{"compound": "SrTiO3 in its perovskite form", "system": "(110) film clamped to the lattice of SrNbO3, space group Cc, pseudocubic axes a ≤ b, single domain at 0 K and fixed strain", "method": "LDA", "remark": "the same calculation in r2SCAN+rVV10 missed its lab check; the cell is polar, so this may be a frozen ferroelectric's response; its symmetry isn't settled; omits the quantum motion that keeps real SrTiO3 non-polar", "minimum principal static relative permittivity": 61.6, "intermediate principal static relative permittivity": 96.6, "largest principal static dielectric constant": 155}
{"compound": "anatase TiO2 with 1 In for Ti and 1 Sb for Ti in 8 formula units", "system": "lowest arrangement found, stress-free, space group P1, the ideal anatase cell's axes a ≤ b, single domain at 0 K and fixed strain", "method": "PBEsol", "remark": "the same calculation in r2SCAN+rVV10 missed its lab check; the cell is polar, so this may be a frozen ferroelectric's response", "minimum principal static relative permittivity": 21.5, "intermediate principal static relative permittivity": 46.3, "largest principal static dielectric constant": 84.6}
{"compound": "a (110) superlattice of rock-salt MgO and BeO", "system": "2 and 2 cation planes in turn, stress-free, space group P1, pseudocubic axes a ≤ b, single domain at 0 K and fixed strain", "method": "PBEsol", "remark": "not checked against measurements; the rock-salt cell is probably only metastable; r2SCAN+rVV10 misses the rise in permittivity seen in real (Be,Mg)O films", "minimum principal static relative permittivity": 7.73, "intermediate principal static relative permittivity": 9.14, "largest principal static dielectric constant": 11.3}
{"compound": "LaScO3 in its perovskite form", "system": "monodomain Pnma phase, (110) film biaxially strained by -2%, pseudocubic setting with a ≤ b, fixed-strain response at 0 K", "method": "PBEsol", "remark": "not checked against measurements", "minimum principal static relative permittivity": 27.8, "intermediate principal static relative permittivity": 28.6, "largest principal static dielectric constant": 30.6}
{"compound": "defective SrTiO3 in the perovskite structure with 1 O vacancy and 2 Ti-site In per 8 f.u.", "system": "most stable configuration found, fully relaxed, P1 symmetry, pseudocubic a ≤ b ≤ c, clamped single-domain values at 0 K", "method": "PBEsol", "remark": "the same calculation in r2SCAN+rVV10 missed its lab check; the cell is polar, so this may be a frozen ferroelectric's response; omits the quantum motion that keeps real SrTiO3 non-polar", "minimum principal static relative permittivity": 40.3, "intermediate principal static relative permittivity": 124, "largest principal static dielectric constant": 133}
{"compound": "rutile-phase TiO2 containing 4 F in place of O and 1 vacant Ti site per 8 formula units", "system": "lowest arrangement found, stress-free, space group C2/m, the ideal rutile cell's axes a ≤ b, single domain at 0 K and fixed strain", "method": "PBEsol", "remark": "the same calculation in r2SCAN+rVV10 missed its lab check; undoped rutile TiO2 comes out much too soft", "minimum principal static relative permittivity": 53.9, "intermediate principal static relative permittivity": 73.5, "largest principal static dielectric constant": 140}
{"compound": "rutile TiO2 with 1 Al for Ti and 1 Ta for Ti in 8 formula units", "system": "lowest arrangement found, (001) film at +2% biaxial strain, space group Cm, the ideal rutile cell's axes a ≤ b, single domain at 0 K and fixed strain", "method": "r2SCAN+rVV10 with PBEsol's Born charges and ε∞", "remark": "this method missed its lab check; the cell is polar, so this may be a frozen ferroelectric's response; undoped rutile TiO2 comes out much too soft", "minimum principal static relative permittivity": 82.2, "intermediate principal static relative permittivity": 124, "largest principal static dielectric constant": 165}
{"compound": "rutile-phase TiO2 containing 2 Al in place of Ti and 1 vacant O site per 8 formula units", "system": "most stable candidate in the search, -2% biaxially strained (110) layer with Cm symmetry, rutile prototype axes with b ≥ a, monodomain at 0 K with no strain relaxation", "method": "LDA", "remark": "the same calculation in r2SCAN+rVV10 missed its lab check; undoped rutile TiO2 comes out much too soft", "minimum principal static relative permittivity": 20.3, "intermediate principal static relative permittivity": 24.6, "largest principal static dielectric constant": 36.4}
{"compound": "perovskite-type SrTiO3/SrHfO3 superlattice with (111) interfaces", "system": "2 and 2 cation planes in turn, stress-free, space group Pc, pseudocubic axes a ≤ b ≤ c, single domain at 0 K and fixed strain", "method": "PBEsol", "remark": "the same calculation in r2SCAN+rVV10 missed its lab check; omits the quantum motion that keeps real SrTiO3 non-polar", "minimum principal static relative permittivity": 68.9, "intermediate principal static relative permittivity": 120, "largest principal static dielectric constant": 161}
{"compound": "perovskite-type SrTiO3/LaScO3 superlattice with (111) interfaces", "system": "3 and 1 cation planes in turn, stress-free, space group P1, pseudocubic axes a ≤ b ≤ c, single domain at 0 K and fixed strain", "method": "r2SCAN+rVV10 with PBEsol's Born charges and ε∞", "remark": "this method missed its lab check; a very soft mode makes the permittivity uncertain normal to the layers; the cell is polar, so this may be a frozen ferroelectric's response; its symmetry isn't settled; omits the quantum motion that keeps real SrTiO3 non-polar", "minimum principal static relative permittivity": 70.9, "intermediate principal static relative permittivity": 78.5, "largest principal static dielectric constant": 97.5}
{"compound": "rutile TiO2 supercell (8 formula units) with 1 Zr substituting for Ti", "system": "(110) layer locked in plane to the MoO2 lattice, single-domain monoclinic Cm, parent rutile cell with b ≥ a, all lattice vectors held fixed, 0 K", "method": "PBEsol", "remark": "the same calculation in r2SCAN+rVV10 missed its lab check; for one orientation of the dopants; the cell is polar, so this may be a frozen ferroelectric's response; undoped rutile TiO2 comes out much too soft", "minimum principal static relative permittivity": 31.9, "intermediate principal static relative permittivity": 81.4, "largest principal static dielectric constant": 92.5}
{"compound": "TiO2:P,N (rutile, 2 P_Ti + 2 N_O in 8 f.u.)", "system": "lowest in energy of the configurations sampled, zero-stress C2 structure, undistorted rutile axes a ≤ b, monodomain at 0 K with strain held fixed", "method": "LDA", "remark": "the same calculation in r2SCAN+rVV10 missed its lab check; the rutile cell is partly reconstructed; the cell is polar, so this may be a frozen ferroelectric's response; undoped rutile TiO2 comes out much too soft", "minimum principal static relative permittivity": 24.4, "intermediate principal static relative permittivity": 27.2, "largest principal static dielectric constant": 54.0}
{"compound": "RP Sr4Ti3O10", "system": "(001) film at 0% biaxial strain, space group Cmce, the ideal Ruddlesden-Popper cell's axes a ≤ b, single domain at 0 K and fixed strain", "method": "PBEsol", "remark": "the same calculation in r2SCAN+rVV10 missed its lab check", "minimum principal static relative permittivity": 39.9, "intermediate principal static relative permittivity": 650, "largest principal static dielectric constant": 810}
{"compound": "rutile TiO2 with 1 Si for Ti in 8 formula units", "system": "(001) film at -2% biaxial strain, space group C2/m, the ideal rutile cell's axes a ≤ b, single domain at 0 K and fixed strain", "method": "LDA", "remark": "the same calculation in r2SCAN+rVV10 missed its lab check; undoped rutile TiO2 comes out much too soft", "minimum principal static relative permittivity": 70.8, "intermediate principal static relative permittivity": 87.7, "largest principal static dielectric constant": 103}
{"compound": "rutile TiO2 with 1 Ti replaced by Al and 1 interstitial hydrogen in a supercell of 8 formula units", "system": "most stable configuration found, (110)-oriented film coherently strained on IrO2, P1 symmetry, axes of the ideal rutile cell with a ≤ b, monodomain, 0 K, fixed strain", "method": "r2SCAN+rVV10 with PBEsol's Born charges and ε∞", "remark": "this method missed its lab check; the cell is polar, so this may be a frozen ferroelectric's response; undoped rutile TiO2 comes out much too soft", "minimum principal static relative permittivity": 45.2, "intermediate principal static relative permittivity": 77.0, "largest principal static dielectric constant": 92.7}
{"compound": "anatase cell of 8 TiO2 units with indium replacing 2 of the titanium atoms and 2 Li in the interstices", "system": "minimum-energy configuration among those examined, no residual stress, sp. gr. P1, anatase parent-cell axes (a ≤ b), monodomain at constant strain and 0 K", "method": "LDA", "remark": "the same calculation in r2SCAN+rVV10 missed its lab check", "minimum principal static relative permittivity": 17.7, "intermediate principal static relative permittivity": 30.8, "largest principal static dielectric constant": 34.8}